First-principles data

Q: What does HSE06 on r2SCAN geometries give for Si:Ti (Fd-3m, 3.12 at.% substitutional, N_Ti = 1.5×10²¹ cm⁻³) (periodic dopants in charge state q = 0, undoped lattice parameters from r2SCAN, w/o SOC) (remark: not checked against measurements)?
A: The mean energy of the third-lowest Ti d level in the conduction band (above the valence band edge) is 3.51 eV, the bottom of the third-lowest Ti d level in the conduction band (above the valence band edge) is 3.45 eV, the top of the third-lowest Ti d level in the conduction band (above the valence band edge) is 3.57 eV, the filling of the third-lowest Ti d level in the conduction band is 0.0 % and the share on Ti of the third-lowest Ti d level in the conduction band is 44 %.